Calculated properties

We ran PBEsol, with HSE06's band energies on ZnBeO2 (I-42d) and found that its weighted hole mobility, the mobility times the density-of-states mass to the power 3/2 is 40 cm²/(V s) and its hole mobility in the basal plane, where the crystal is tetragonal, trigonal or hexagonal is 13 cm²/(V s). We ran PBEsol, with HSE06's band energies on CsErTe2 (P6_3/mmc) and found that its weighted hole mobility, the mobility times the density-of-states mass to the power 3/2 is 70 cm²/(V s) and its hole mobility in the basal plane, where the crystal is tetragonal, trigonal or hexagonal is 29 cm²/(V s). When chalcopyrite BeSiAs2 (I-42d) is calculated with PBEsol, with HSE06's band energies, the weighted hole mobility, the mobility times the density-of-states mass to the power 3/2 is 300 cm²/(V s) and the hole mobility in the basal plane, where the crystal is tetragonal, trigonal or hexagonal is 650 cm²/(V s). When Be2SeS (P-4m2) is calculated with PBEsol, with HSE06's band energies, the weighted hole mobility, the mobility times the density-of-states mass to the power 3/2 is 110 cm²/(V s) and the hole mobility in the basal plane, where the crystal is tetragonal, trigonal or hexagonal is 270 cm²/(V s).